Computed values

Q: What does GGA-PBEsol give for trigonal SrCd₅P₄ [P-3m1, trigonal]?
A: The DOS within ~0.2 eV of EF is 0.096 states/eV per atom.

Q: What does GGA-PBEsol give for Sc4RhAu2Ga [R-3m] (at 1.5 GPa)?
A: The DOS within ~0.2 eV of EF is 0.650 states/eV per atom.

Q: What does r²SCAN give for CaCuO2 [Cmmm] (+1.5% uniaxial strain along [001], other dimensions held)?
A: The DOS within ~0.2 eV of EF is 0.272 states/eV per atom, the strain energy is 1.591 meV/atom and the uniaxial stress σ (positive in tension) is 2.886 GPa.

Q: What does HSE06 give for Ru2CoSi [F-43m]?
A: The DOS within ~0.2 eV of EF is 0.266 states/eV per atom, the near-EF spin polarization is 38.53 % and the highest spin moment of any atom is 2.103 μ_B.

Q: What does GGA-PBEsol give for cubic NiRu [Pm-3m, cubic] (in the unit cell of NiCu)?
A: The DOS within ~0.2 eV of EF is 0.982 states/eV per atom, the average vF is 4.673 10⁵ m/s, the single-crystal elastic constant C11 is 410.2 GPa, the single-crystal elastic constant C12 is 458.0 GPa, the single-crystal elastic constant C44 is 289.3 GPa and the highest spin moment of any atom is 0.000 μ_B.

Q: What does GGA-PBEsol give for Ge6Si3C [R3m] (+1.2% biaxial strain in the (0001) plane)?
A: The DOS within ~0.2 eV of EF is 0.061 states/eV per atom, the strain energy is 3.288 meV/atom and the average in-plane stress (tensile positive) is 2.211 GPa.

Task: estimate the vdW-DF2 result for monoclinic Sr₂CdGeN [P2₁/m, monoclinic] (-3% biaxial (001) strain at constant perpendicular cell length).
Answer: DOS within ~0.2 eV of EF 0.431 states/eV per atom

Q: What does HSE06 give for orthorhombic MoNiAg₂Al₆ [Amm2, orthorhombic] (uniaxially strained by -3% along [100])?
A: The DOS within ~0.2 eV of EF is 0.224 states/eV per atom, the strain energy is 6.291 meV/atom and the uniaxial stress σ (positive in tension) is -4.205 GPa.

Q: What does r²SCAN give for tetragonal Co₆SiSb [P4/mmm, tetragonal] (uniaxially strained by -1.5% along [001])?
A: The DOS within ~0.2 eV of EF is 0.897 states/eV per atom, the near-EF spin polarization is -68.68 % and the highest spin moment of any atom is 1.855 μ_B.

Task: estimate the LDA result for trigonal Hf₃S₅Te [P3m1, trigonal] (sheared by +4.5% between the [11-20] and [0001] axes).
Answer: DOS within ~0.2 eV of EF 0.200 states/eV per atom

Q: What does WC give for hexagonal PdPtNi₆ [P-6m2, hexagonal] (NM calculation)?
A: The DOS within ~0.2 eV of EF is 3.000 states/eV per atom.

Task: estimate the r²SCAN result for monoclinic Ta₄Pd₃Au [Pm, monoclinic] ((100)-plane biaxial strain: +0.5%).
Answer: DOS within ~0.2 eV of EF 0.620 states/eV per atom